Simulation summary

- amorphous HfO2 with 6.7 OH per nm², surface O atom (bonded to 2 H and Hf; donating an H bond to Br, donating an H bond to O; 0.1 Å below the adsorbate-free surface's top heavy atom) beside reacted HBr (split into Br (with no bond to the surface) and H (on O)), coverage 0.84 per nm²: r2SCAN ΔSCF on r2SCAN+rVV10 geometries (remark: its lab check passed, but had no case like this; one small patch, and a learned potential made the glass; other products may be lower) O 1s binding energy (referenced to the vacuum level of the adsorbate-free surface, calibrated to one measured line) 537.49 eV, XPS chemical shift of O 1s from the substrate component 3.14 eV, initial-state contribution to the O 1s core-level shift relative to the substrate peak 1.50 eV, final-state (screening) contribution to the O 1s binding energy shift from the substrate line 1.64 eV
- bare TiN(100), O atom (bonded to C, and to Ti of the surface) of intact adsorbed HCOOH, coverage 0.86 per nm²: RPBE ΔSCF on r2SCAN+rVV10 geometries (remark: its lab check passed, but had no case like this; at best metastable, as a reacted form is lower) O 1s core-level binding energy relative to E_F (calibrated against one experimental peak) 532.47 eV
- (2×1)-reconstructed Si(100) surface with one Si–OH and one Si–H per dimer, all Si–OH on the same side of the row, O atom (in a molecule with no bond to the surface; bonded to C; accepting an H bond from O) of intact adsorbed HCOOH, coverage 0.85 per nm²: HSE06 ΔSCF on r2SCAN+rVV10 geometries (remark: at best metastable, as a reacted form is lower; less sure, as electrons probably drifted into a level that the hole pulls down) O 1s binding energy (referenced to the vacuum level of the adsorbate-free surface, calibrated to one measured line) 536.94 eV
- am-SiO2 with a surface OH concentration of 4.1 per nm², surface O atom (bonded to Si, and to W of the adsorbate; 0.4 Å below the adsorbate-free surface's top heavy atom) beside the adsorbed product of the step O-H* + O-W(NtBu)2(NMe2)* → (O)2W(NtBu)2* + HNMe2 (earlier: W(NtBu)2(NMe2)2 binds at O-H and loses NMe2 as HNMe2), coverage 0.69 per nm²: PBEsol ΔSCF on r2SCAN+rVV10 geometries (remark: its lab check passed, but had no case like this; one small patch, and a learned potential made the glass; the surface is metastable, as it has a lower form; the product may have lower forms) O 1s binding energy (referenced to the vacuum level of the adsorbate-free surface, calibrated to one measured line) 537.09 eV, XPS chemical shift of O 1s from the substrate component -1.07 eV
- Ir(111) slab with a p(2×2) array of O adatoms in threefold fcc positions (¼ monolayer), surface O atom (bonded to Ir, and to C of the adsorbate; 0.8 Å above the adsorbate-free surface's top heavy atom) beside reacted CF2 (split into CF (on Ir and O) and F (on Ir)), coverage 0.98 per nm²: RPBE ΔSCF on r2SCAN+rVV10 geometries (remark: its lab check passed, but had no case like this; other products may be lower) O 1s core-level binding energy relative to E_F (calibrated against one experimental peak) 531.03 eV
- surface-hydroxylated (0001) α-Al2O3 (areal density of bridging OH = 15.3 nm⁻²), surface O atom (bonded to H and 2 Al, and to Mo of the adsorbate; donating 2 H bonds to O; level with the adsorbate-free surface's top heavy atom; one of 2 alike) beside the adsorbed product of the step O-H* + MoOCl4 → O-MoOCl3* + HCl, coverage 0.73 per nm²: HSE06 ΔSCF on r2SCAN+rVV10 geometries (remark: its lab check passed, but had no case like this; the product may have lower forms) O 1s binding energy (referenced to the vacuum level of the adsorbate-free surface, calibrated to one measured line) 535.93 eV, XPS chemical shift of O 1s from the substrate component 1.77 eV
- p(2×1)-O/Mo(110) (0.5 ML, threefold hollow), surface O atom (bonded to 3 Mo, and to Al of the adsorbate; 0.1 Å above the adsorbate-free surface's top heavy atom) beside intact adsorbed AlEt3, coverage 0.89 per nm²: PBEsol ΔSCF on r2SCAN+rVV10 geometries (remark: its lab check passed, but had no case like this; at best metastable, as a reacted form is lower) O 1s core-level binding energy relative to E_F (calibrated against one experimental peak) 531.00 eV
- clean NiSi(010) (Pnma setting, b the shortest axis), O atom (in O3Ru; bonded to Ru, and to 2 Ni of the surface) of reacted RuO4 (split into O3Ru (on Ni and Si) and O (on Si)), coverage 0.89 per nm²: r2SCAN ΔSCF on r2SCAN+rVV10 geometries (remark: its lab check passed, but had no case like this; the thin slab distorts; the surface is metastable, as it has a lower form; other products may be lower) O 1s core-level binding energy relative to E_F (calibrated against one experimental peak) 529.65 eV
- bare m-ZrO2(-111) surface, surface O atom (bonded to H and 2 Zr; 0.1 Å above the adsorbate-free surface's top heavy atom) beside reacted HCl (split into Cl (on Zr) and H (on O)), coverage 0.75 per nm²: PBEsol ΔSCF on r2SCAN+rVV10 geometries (remark: its lab check passed, but had no case like this; other products may be lower) O 1s binding energy (referenced to the vacuum level of the adsorbate-free surface, calibrated to one measured line) 536.76 eV, XPS chemical shift of O 1s from the substrate component 1.42 eV
- hydroxylated wurtzite ZnO(0001), with 5.6 bridging OH per nm², surface O atom (bonded to H and Zn, and to Zn of the adsorbate; donating an H bond to O; 0.5 Å above the adsorbate-free surface's top heavy atom) beside the adsorbed product of the step O-ZnEt* + H2O → O-Zn(OH)* + C2H6 (earlier: ZnEt2 binds at O-H and loses Et as C2H6), coverage 0.92 per nm²: PBEsol ΔSCF on r2SCAN+rVV10 geometries (remark: its lab check passed, but had no case like this; the slab has an unscreened polarization field; the slab's own field lowers the top's lines by roughly 0.2 eV against the substrate's; the product may have lower forms) O 1s binding energy (referenced to the vacuum level of the adsorbate-free surface, calibrated to one measured line) 534.23 eV, XPS chemical shift of O 1s from the substrate component 0.70 eV